Task: estimate the DFT-r2SCAN result for Be5NiN3 (P-6m2).
Answer: enthalpy of formation -0.8 eV atom⁻¹

Task: estimate the DFT-PBE result for LiZr5Sn3 (P63/mcm).
Answer: enthalpy of formation -0.5 eV atom⁻¹

Task: estimate the DFT-r2SCAN result for Li5V3O8 (C2).
Answer: enthalpy of formation -2.5 eV atom⁻¹

Task: estimate the r²SCANh result for InHf2NbO8 (P2).
Answer: enthalpy of formation -3.1 eV atom⁻¹